Calculated properties

Compound  System  Method  Remark  F-F distance at the transition state, a bond that the reaction breaks [Å]  Lower bound on the imaginary-mode wavenumber of the transition state [cm^-1]
Si₀.₅Ge₀.₅(100) (2×1) reconstruction with one F on each atom of the dimers  etch step F2(g) → F (on a further Ge) + F (on a further Si), with the surface's Si-Ge and Ge-F parted, and Ge-F formed (the first reaction of F2 near the Si-Si back bond of (*Si)SiF3; once the site has reacted with 2 F2), near the site: one Si atom starts bonded to Si at 2.34, Si at 2.36, Si at 2.38, Ge at 2.40 Å, 1.22 nm² cell  r2SCAN+rVV10  one random arrangement of the alloy; the saddle may be that of another motion  1.41  68